Experiment gives SnO2 (P42/mnm) an electron affinity of 4.45 eV. With DFT (PBE), we obtain for a (110) slab of tin(IV) oxide (SnO₂) (space group I-42d) (8.3 Å film) an EA of 6.47 eV. With DFT-LDA, we obtain for a (11-20) slab of cadmium metagermanate (CdGeO₃) (space group R-3c) (10.6 Å film) (remark: doubtful: the cells may differ in a second way, such as a distortion that only some of them made, so their differences needn't come from the stated change) an EA of 5.35 eV. Calculations on a (11-20) slab of Na₂Li₂TeSe (space group R3m) (4.7 Å film) with DFT (PBE) yield an EA of 1.50 eV. Calculations on a (010) slab of GaAlB₂N₄ (space group Cm) (7.1 Å film) with DFT (PBE) yield an EA of 3.17 eV. Calculations on the (11-20) surface of GaAlNAs (space group P3m1) (7.1 Å film) with DFT (PBE) yield an EA of 4.30 eV. With RPBE, we obtain for a (0001) film of Al2O3 (about 9 Å thick) an EA of 1.65 eV. Calculations on a (110) slab of disodium acetylide (NaC) (space group I4₁/acd) (7.1 Å film) with LAK yield an EA of 1.52 eV. Calculations on a (10-10) slab of GaSc₂N₃ (space group P-3m1) (10.9 Å film) with DFT (PBE) yield an EA of 3.25 eV.